Computed values

With rev-vdW-DF2//r²SCAN+rVV10, we obtain for the reaction [O]* + Hf(NMe2)4 → NMe2* + [O]Hf(NMe2)3 (Hf(NMe2)4 = tetrakis(dimethylamido)hafnium) at a full inhibitor layer of butanoic acid (bound by nPrCOOH → C4H7O* + O* + ½ H2; 4.0 per nm²) on clean W(110) (1.48 nm² of surface per supercell) (remark: not checked against measurements; from a constrained structure, not a true saddle; the true top may be higher) a transition-state energy relative to the separated reactants of 1.43 eV and an ETS − EIS, with the adsorbed state as initial state (IS) of 2.21 eV. Calculations on tetragonal (P42/nmc) ZrO2 with Y on 12.5% of the cation sites and compensating vacancies on 3.12% of the O sites, with the dopants filling adjacent cation planes in turn, normal to the polar phase's a axis (stress-free, Zr28Y4O62 cell) with LDA (remark: the same calculation in r2SCAN+rVV10 missed its lab check) yield a tr(ε^S)/3 (static, relative) of 30.6, a lowest eigenvalue of the clamped static dielectric tensor of 28.8, a second-largest principal static permittivity at constant strain of 30.8 and a largest principal static relative permittivity ε^S of 32.2. Calculations on the reaction O-H* + HfCl4 → O-HfCl3* + HCl at a full inhibitor layer of pivalic acid (bound by tBuCOOH + OH* → C5H9O2* + H2O; 2.8 per nm²), less one molecule per cell, on a-SiO2 (4.1 OH/nm²) (cell footprint 1.45 nm², gas pressure set to 10 Pa) with transition-state theory on r²SCAN+rVV10 (remark: not checked against measurements; one patch of a glass that a learned potential made; the slab has a lower form; with estimated vibrations) yield a log10 of the net turnover frequency in s⁻¹ at 150 °C, neglecting competing reactions of 4.2, a log10 of the net turnover frequency in s⁻¹ at 250 °C, neglecting competing reactions of 4.1 and a log10 of the net turnover frequency in s⁻¹ at 350 °C, neglecting competing reactions of 4.0. Calculations on the gas-phase reaction IrCp(CO)(SMe2) → IrCp(CO) + Me2S with ωB97M(2)//PBE0-D3(BJ) (remark: not checked against measurements; a ground state's spin is unsure) yield a BDE_298 of 229.4 kJ mol⁻¹. With HSE06-D3(BJ)//r²SCAN+rVV10, we obtain for the reaction [C4H12NSi]* + Ru(tmm)(CO)3 → [C4H12NSi]Ru(tmm)(CO)2* + CO (Ru(tmm)(CO)3 = tricarbonyl(trimethylenemethane)ruthenium) at a full inhibitor layer of bis(dimethylamino)dimethylsilane (bound by SiMe2(NMe2)2 + H* → SiC4H12N* + C2H7N; 1.7 per nm²) on a-HfO2 (6.7 OH/nm²) (1.19 nm² of surface per supercell) (remark: not checked against measurements; one patch of a glass that a learned potential made) a reaction energy to the adsorbed products, relative to the separated reactants of 1.04 eV and an overall energy change of reaction from isolated reactants to isolated products of 1.04 eV. Calculations on an O atom (neighbours Ga at 1.83 Å (which has 5 O), Zn at 2.03 Å (4 O), In at 2.14 Å (6 O), In at 2.25 Å (5 O); 3.19 Å from the defect) at an O vacancy (charge 0; the missing O was bonded to 2 In and 1 Ga; nearest metals Ga at 1.6 Å, In at 1.8 Å, In at 2.4 Å, Ga at 3.3 Å and Zn at 3.4 Å) in amorphous InGaZnO4 generated with a cooling rate of 3 K/ps with r²SCAN (remark: not checked against measurements; a learned potential made the glass; with the core hole its sign may differ) yield a ΔEB(O 1s, initial state) with respect to the pristine-film O average of 0.04 eV and an initial-state O 1s core-level binding energy shift relative to the same atom in the defect-free structure of -0.32 eV. With r²SCAN + transition-state theory with a kT/h prefactor, we obtain for a near-interface Si dangling bond backed by three N, Si3N4 on the polar faces of Al0.25Ga0.75N (1.0 Å into the amorphous Si3N4 from interface 2, the N face, (000-1), of Al0.25Ga0.75N against Si3N4, total charge 0, reaction: Si• + H2 → Si-H + H) (remark: one path at one site in one model; not checked against measurements) a log10(kf/s⁻¹) with zero-point energy correction at 125 °C of 7.6 and a log10(kf/s⁻¹) with zero-point energy correction at 400 °C of 10.0. With r²SCAN, we obtain for a periodically ordered alloy containing 1 Y_Al per 6 Al lattice sites in AlN (aluminum nitride) (P6_3mc) (hexagonal wurtzite, P31m-symmetric Al5YN6 cell with no net charge, shear deformation in the (10-10)[-12-10] system, otherwise stress-free) a true shear stress at a shear strain of 21% of 14.9 GPa, a true shear stress at a shear strain of 24.5% of 15.7 GPa, a true shear stress at a shear strain of 28% of 15.9 GPa and a true shear stress at a shear strain of 31.5% of 15.4 GPa. With RPBE on PBEsol geometries, we obtain for substitutional Ag on the Ir site at the 1/2⟨110⟩ 60° dislocation in Ir (Fm-3m) (Burgers vector b = 1/2⟨110⟩, ξ = ⟨110⟩, glide on (111), linear defect density of 1 per 8.1 Å) (remark: the same calculation in r2SCAN missed its lab check in other metals) a defect–dislocation interaction energy, with attraction counted as positive of 0.83 eV. Calculations on a surface Si atom (bonded to Si and 3 Ti, and to N of the adsorbate; level with the adsorbate-free surface's top heavy atom; one of 2 alike) beside intact adsorbed NO on clean C54 TiSi2(001) surface (adsorbed at an areal density of 0.64/nm²) with r²SCAN on r²SCAN+rVV10 geometries (remark: the thin slab distorts; the surface is metastable, as it has a lower form; at best metastable, as a reacted form is lower) yield a net Bader charge of the silicon atom in the ground state of 0.21 e and a Bader atomic charge q(Si) in the core-hole final state, hole charge counted of -0.32 e. With r²SCAN, we obtain for Mo on Ru's site at the top of the slip by 1/3[-12-10] on (10-10) in Ru (P63/mmc) (remark: not checked against measurements; the reference site may not be converged) an E_seg at the site nearest the fault plane, negative for binding of -0.252 eV. Calculations on the (100) surface of TaN (Fm-3m) (15.4 Å slab, cut between atomic planes 2.20 Å apart, with Ta and N outermost on both sides, reconstructed in a cell of 4.40 × 4.40 Å, for the outermost N atom) with r²SCAN (remark: in r2SCAN the structure is unstable, or nearly so, even before it's strained; may depend on the slab's thickness; r2SCAN probably overstates the clean faces' magnetism) yield a Bader effective charge Q of -1.76 e and a shortest N-Ta interatomic distance of 2.222 Å. Calculations on the S + K system (two neutral atoms in free space) (spin treatment: unrestricted, state: lowest found) with scalar-relativistic r²SCAN yield a number of spin-up minus spin-down electrons with the atoms 1.6 Å apart of 1, a number of spin-up minus spin-down electrons with the atoms 1.8 Å apart of 1, a number of spin-up minus spin-down electrons with the atoms 2 Å apart of 1 and a number of spin-up minus spin-down electrons with the atoms 2.2 Å apart of 1. Calculations on an In atom (bonded to 5 O at 2.07 to 2.23 Å) (the higher in coupling of 2 such) in amorphous indium gallium zinc oxide with an atomic ratio of In:Ga:Zn = 3:1:2 (quenched sample no. 2, free of defects) with HSE06 on r²SCAN geometries (remark: such values missed their lab check, which had only other elements; a learned potential made the glass) yield a ¹¹⁵In NQCC (C_Q) of 344 MHz. Experimentally, PtSi (Pnma) has a work function of 4.97 eV. Calculations on the (010) face of PtSi (platinum silicide) (Pnma) (axes: 5.7 × 3.6 × 6.0 Å) with rev-vdW-DF2 (remark: not checked against measurements) yield a workfunction of 5.11 eV. Calculations on an O atom (bonded to 1 In and 3 Zn at 1.89 to 2.26 Å) in In-Zn-O in the amorphous phase (In:Zn at. ratio 1:1) (quenched sample no. 4, free of defects) with HSE06 on r²SCAN geometries (remark: such values missed their lab check; a learned potential made the glass) yield a NQCC C_Q for ¹⁷O of -2.27 MHz. With rev-vdW-DF2 on r²SCAN+rVV10 geometries, we obtain for the reaction Si-H + H2S → Si-SH + H2 of one molecule with one Si-H bond in hydrogenated amorphous silicon carbon nitride (SiCN:H) with 39 at.% H (model composition Si36N22C28H54) (reaction at Si having 1 Si–H, 1 Si–N and 2 Si–C bonds, cleaving a representative 1.5 Å bond to H that is coordinated to 1 Si) (remark: the same calculation in r2SCAN+rVV10 missed its lab check on reaction energies; the glass is a bond-switching model) an overall reaction energy from the separated molecule and glass to the reacted glass and gaseous by-product (negative if exothermic) of -0.62 eV. With r²SCAN with HSE06 band edges, we obtain for boron replacing oxygen in ordered Hf0.5Zr0.5O2 (Cmmm) (4j position with 2 Hf + 1 Zr coordination, d_mean = 2.10 Å) (remark: the host's gap may be too narrow) a charge-state transition level (3+/3-) referenced to the VBM of 4.02 eV and a charge-state transition level (3+/3-) under the CBM of 1.28 eV. With RPBE on r²SCAN+rVV10 geometries, we obtain for a short-circuited metal-insulator-metal stack (metal: Pt(111), insulator: wurtzite Al0.67Sc0.33N(0001)) (tFE = 6 cation layers, ordered alloy (minority-cation zigzag chains), Pt (fcc) strained to the FE, abrupt interfaces, single domain) (remark: the same calculation in r2SCAN+rVV10 missed its lab check; the film is so thin that its interfaces distort its middle; includes any change in the interface's bonding) a ferroelectric modulation of the electron barrier height (polarisation away from minus towards the electrode) of -0.20 eV. With r²SCAN+rVV10, we obtain for the reaction Ge2H6(g) → GeH3* + GeH3* (dissociative adsorption) at the two atoms of one dimer (bare Ge and bare Ge) on otherwise H-covered Ge(001)-2×1 (2.56 nm² cell) (remark: other bonds change too; the product isn't quite the equation's) a ZPE correction to the reaction energy, separated reactants → product of -0.04 eV. Calculations on Cl on P's site in zinc-blende InP (F-43m) (charge +2, atom: P with 4 In at 2.51 to 2.59 Å, 4.2 Å from the defect) with r²SCAN ΔSCF (remark: such values missed their lab check, which had only other elements; one k-point can split like atoms by about 0.3 eV) yield a P 2p core-level binding energy shift from the defect-free crystal of 0.57 eV, a P 2p initial-state CLS vs. defect-free bulk of 0.57 eV and a final-state relaxation contribution to the P 2p BE shift from the perfect-lattice value of 0.00 eV. Calculations on gaseous ScCp⁺ (cation of: (cyclopentadienyl)scandium) with ωB97M-V//ωB97X-D3(BJ) yield a ground-state spin multiplicity (2S + 1) of 2. With HSE, we obtain for molybdenum replacing indium in cubic In2O3 (6-fold O-coordinated In site, mean distance 2.19 Å, total magnetic moment 0 μB for q = +3 and 1 μB for q = +2) (remark: such barriers missed their lab check, and real ones can be far lower) a Marcus-theory energy barrier to electron capture, initial charge +3 of 0.00 eV. Calculations on Ca-doped polar orthorhombic Hf0.5Zr0.5O2 (Pca2₁) with Ca on 6.25% of cation sites and charge-compensating vacancies on 3.12% of O sites ((001) film, +2% biaxial strain, Hf15Zr15Ca2O62 SQS cell, single domain, axis 1 = long axis, axis 3 ∥ P (fluorite reference)) with r²SCAN+rVV10 (remark: not checked against measurements) yield an e33 piezoelectric coefficient of -1.75 C/m², an e31 piezoelectric coefficient of -2.24 C/m², an e32 piezoelectric coefficient of -1.82 C/m², an e15 piezoelectric coefficient of -0.45 C/m² and an e24 piezoelectric coefficient of 0.42 C/m². With ωB97M-V/C-PCM//B3LYP-D4, we obtain for the aqueous reaction H2O2 + SiH(GeH3)3 → H2O + SiH(GeH3)2(OGeH3) (undissociated molecules at 1 mol/L in pure water, no explicit solvent) (remark: checked against only a few measurements) a Gibbs free energy change for the reaction at 25 °C of -405.4 kJ mol⁻¹. Calculations on an isolated Ru adatom on 2 ML of pseudomorphic Ag on Mo(110) with r²SCAN+rVV10 (remark: this method missed its lab check on metal adatoms; the added element's arrangement is assumed) yield an E_ads (vs. isolated atom, negative = bound) of -2.947 eV. Calculations on SnCl4 on a Si(100)-(2×1) slab whose dimer atoms each carry one H (coverage 0.85 per nm², reacted: split into SnCl3 (on Si) and Cl (on Si), 1 Sn-Cl bond opened) with r²SCAN+rVV10 (remark: not checked against measurements; other products may be lower) yield a reactive adsorption energy from the gas (negative if exothermic) of -1.14 eV. Calculations on the gas-phase dissociative ionization e⁻ + Si(SiMe3)Cl2 → SiCl2 + SiMe3⁺ + 2 e⁻ with B2GP-PLYP-D3(BJ)//ωB97X-D3(BJ) (remark: not checked against measurements) yield a thermodynamic threshold (T = 0 K) of 8.02 eV. Calculations on La6Ge3I5 (C2/m) (relaxed using the r2SCAN functional, b the shortest axis and a the longest) with r²SCAN (remark: without dispersion, so weakly bound layers or chains may lie too far apart) yield a vF (Fermi-surface average) of 4.31 ×10⁵ m/s. Calculations on the metal atom (of those within 4 Å) whose 1s level changes most at interstitial H (charge +1) in amorphous indium gallium zinc oxide with an atomic ratio of In:Ga:Zn = 2:1:3 with HSE06 ΔSCF on r²SCAN geometries (remark: not checked against measurements; a learned potential made the glass) yield a site-to-site variation (1σ) in the In 3d core-level shift across the 4 sites where the atom in question is In of 0.49 eV. Calculations on gaseous GeMe3(NC4H8) (name: trimethyl(pyrrolidino)germane) with ωB97M-V//ωB97X-D3(BJ) (remark: not checked against measurements) yield an IE_v of 7.78 eV and an adiabatic ionisation energy of 6.98 eV. Calculations on ZrO2 in the polar orthorhombic Pca2_1 structure with La replacing 12.5% and Ce replacing 6.25% of the cations, charge-balanced by vacancies on 3.12% of the O sites (zero stress, one Zr26La4Ce2O62 special quasirandom structure (SQS)) with r²SCAN+rVV10 (remark: the polar phase is strongly distorted) yield a tr(ε^S)/3 (static, relative) of 29.4, an εaa(0) at fixed strain, a being the long axis of 25.1, a clamped static relative permittivity along b of 29.4 and a static k value along the polar c axis at fixed strain of 33.8.